First-principles data

* CsBa2Ta3O10 in P4/mmm: r²SCAN volume 15.6 Å^3/atom